Computed values

crystal, system, method, remark, "electron affinity from the bulk CBM, averaged over both surfaces [eV]"
a free-standing (110) film of 6 cation layers cut from polar orthorhombic (Pca21) Hf0.5Zr0.5O2, "polar axis c, Hf and Zr in alternate planes, bare", r2SCAN+rVV10, not checked against measurements; the k-mesh can miss a band edge, 1.58
free-standing (100) slab of antipolar orthorhombic (Pbca) ZrO2 with 6 cation layers, "indexed on a 10.1 × 5.3 × 5.1 Å cell, with 4 H2O taken up on each face per 27 Å² cell", one-shot HSE06 on r2SCAN+rVV10 orbitals and geometries, not checked against measurements; some molecules are loosely bound and turn easily; sensitive to the arrangement of H; the k-mesh can miss a band edge, 3.12